Calculated properties

formula, space group, method, average Ra Bader charge [e], average Mn Bader charge [e], average I Bader charge [e]
RaMnI4, I4_1/amd, r2SCAN+U+rVV10, 1.56, 1.18, -0.69